DFT results

Q: What does r²SCAN+rVV10 give for Au3SBr (space group No. 51)?
A: The magnetic moment is 0.00 μB/atom.

Q: What does r²SCAN+D4 give for NS2O2 (space group No. 8)?
A: The formation enthalpy is -0.35 eV/atom.

Q: What does r2SCAN meta-GGA give for orthorhombic SrTcO3?
A: The weak ferromagnetic magnetization μ_0M is 7.6 mT.

Q: What does DFT (PBE) give for chromium selenide bromide (space group No. 156)?
A: The formation enthalpy is -0.66 eV/atom.

Q: What does DFT (PBE) give for LaAlS3 (space group No. 62)?
A: The density ρ is 4.17 g/cm^3, the ΔE vs. competing phases is 50 meV per atom and the E_coh per atom is 4.99 eV/atom.

Q: What does r²SCAN+rVV10 give for Rb5S2Cl (space group No. 19)?
A: The mean atomic volume is 34.7 Å^3/atom.

When InSe (R3m) is measured, the smallest direct gap is 1.35 eV (rhombohedral).
Q: What does HSE06 hybrid DFT give for gamma-InSe (space group R3m)?
A: The calculated Eg (direct) is 1.15 eV.

Q: What does DFT (PBE) give for KFeAs2 (space group No. 11)?
A: The magnetic moment is 0.00 μB/atom.